Simulation summary

Within r2SCAN meta-GGA, B_i at the (101) twin boundary in NiSi (MnP structure) (0.99 solutes per nm² of boundary) (remark: not checked against measurements; a lower structure may exist) is found to have a minimum E_seg with respect to an equivalent bulk NiSi site (negative if bound) of -2.14 eV.